Simulation summary

We ran r2SCAN+SOC + Boltzmann transport with a constant relaxation time on full-Heusler LiRhGa2 (r2SCAN-optimized geometry) (remark: the same calculation in r2SCAN missed its lab check on Hall coefficients for a constant mean free path) and found that its ordinary low-field Hall coefficient RH at 295 K (negative for electrons) is 0.976 ×10⁻¹⁰ m³/C.
When the aqueous cleavage of the Si-Ge bond of SiH2F-GeH3 (a cluster model of SiGe) by water (3 further explicit waters, in pure water, associative path) is calculated with ωB97M-V/C-PCM//B3LYP-D4 (remark: this method missed its lab check; ωB97M-V's barriers for Ge and SiGe are far above those from measured etch rates), the free energy of activation ΔG_act (25 °C, max. rise from reactants or any prior minimum) is 79.3 kJ/mol and the log10 of the pseudo-first-order Eyring rate constant per bond in s⁻¹ at 25 °C in pure water is -1.1.
We ran LDA on Al0.67Sc0.33N (wurtzite), B content 8.33% of cation sites ((0001) film, biaxial strain ε = -2%, one quasi-random cation arrangement in an Al28Sc16B4N48 cell) (remark: not checked against measurements) and found that its ε⊥(0) relative to c at fixed strain is 10.53 and its ε33^S (static) is 16.57.
When a Zr dopant on a Ge site (Zr_{Ge}) in cristobalite-like GeSe2 [I-42d, no. 122] is calculated with DD-RSH-CAM (remark: a further charge may be stable), the minimum stable charge state is -2 e.
When an O atom (bonded to 3 In; 2.70 Å from the defect) at an O vacancy holding one H (charge +1; as H on metal; the missing O was bonded to 2 In and 1 Ga; nearest metals In at 2.0 Å, Ga at 2.0 Å, In at 2.1 Å, Ga at 3.0 Å and In at 3.5 Å) in reduced-density amorphous InGaZnO4 (ρ = 5.24 g cm⁻³) is calculated with r2SCAN (remark: not checked against measurements; a learned potential made the glass; without the cell's charged background, about 0.2 eV higher per unit of positive charge; with the core hole its sign may differ), the initial-state O 1s binding energy relative to the average for oxygen in the defect-free film is 0.18 eV and the initial-state ΔBE(O 1s) vs. the same atom without the defect is 0.05 eV.
We ran r2SCAN-D4//ωB97X-D3(BJ) on the reactant complex of the gas-phase reaction CH3CH2OH + cyclo[OSiH2OSiH2] → CH3CH2OSiH2OSiH2OH (singlet; second reactant: a molecular model of a siloxane ring of two Si; surface modeled: silica) (remark: not checked against measurements) and found that its enthalpy at 298 K with respect to the infinitely separated reactants is -32.8 kJ/mol.
We ran r2SCAN+rVV10//rev-vdW-DF2 on CH2NH2 adsorbed on the (010) surface of ScSi with mixed Sc/Si termination (lattice parameters c < a < b) (remark: the same calculation in rev-vdW-DF2 missed its lab check) and found that its formation energy w.r.t. CH4(g) + NH3(g) + H2(g) is 0.39 eV.
When the reaction CH3C(O)O* + O* → CH2C(O)O* + OH* on Ni(111) is calculated with r2SCAN+rVV10//rev-vdW-DF2 (remark: not checked against measurements), the ΔE of reaction with adsorbates at infinite separation is 0.49 eV.
When a Cr dopant on a B site (Cr_{B}) in h-BN (atoms exchanged with reservoirs of the pure elements) is calculated with HSE06 (remark: a hybrid suits this metal reservoir poorly; not checked against measurements), the defect formation energy E^f for a mid-gap Fermi level is 4.74 eV, the preferred defect charge q with the electron chemical potential at mid-gap is 0.00 e, the E_form at the VBM (q = +1) is 2.86 eV, the E_form at the VBM (q = 0) is 4.74 eV and the E_form at the VBM (q = -1) is 9.07 eV.
We ran PBEsol on rescaled r2SCAN geometries on a suspended (111)-oriented film, 1.23 nm in thickness, of cubic CoSi2 [Fm-3m, no. 225] (12 atomic planes, both sides ending in Si 0.77 Å above the adjacent Co plane as cut, ordered O overlayer adsorbed on the upper side at 8.2 atoms nm⁻², current in the [1-21] direction at 300 K) (remark: not checked against measurements) and found that its conductance per unit width in the ballistic limit (Fermi energy shifted by -0.2 eV) is 10.1 G₀/nm, its conductance per unit width in the ballistic limit (Fermi energy shifted by -0.1 eV) is 10.4 G₀/nm, its conductance per unit width in the ballistic limit (Fermi energy shifted by +0.1 eV) is 10.2 G₀/nm and its conductance per unit width in the ballistic limit (Fermi energy shifted by +0.2 eV) is 9.04 G₀/nm.
When the gas-phase reaction IrCp(CO)(PF3) → IrCp(PF3) + CO is calculated with a collision-limit estimate on ωB97M-V//PBE0-D3(BJ) (remark: not checked against measurements), the upper limit of log10 k∞ (k∞ in s⁻¹) at 200 °C is -12.2, the upper limit of log10 k∞ (k∞ in s⁻¹) at 300 °C is -6.8 and the upper limit of log10 k∞ (k∞ in s⁻¹) at 400 °C is -3.1.
We ran HSE06//r2SCAN+rVV10 on a reconstruction of the fluorinated rutile TiO2 (110) facet with terminally bound and bridging F atoms, after HF adsorption (1.7 molecules nm⁻²) (1.15 nm² surface cell) (remark: a rebuilt layer, which a real surface needn't reach; sensitive to the slab's thickness) and found that its valence-band maximum (VBM) of the upper half-slab on the absolute vacuum scale is -9.54 eV and its vacuum-referenced CBM projected on the upper half of the slab is -5.25 eV.